1. V8Mo4Cr [C2/m]: r²SCAN E_f -0.07 eV per atom
2. BaSn2Bi [Cm, No. 8]: GGA-PBEsol E_f -0.53 eV per atom
3. La2InN [Cmcm], (001) surface: r²SCAN surface energy 0.77 J/m²
4. Mg2CdZn2Te5 [I-4m2, No. 119]: r²SCAN+rVV10 ρ_calc 4.91 g/cm3, energy above the lowest-energy combination of other phases 15 meV per atom, atomisation energy per atom 2.80 eV per atom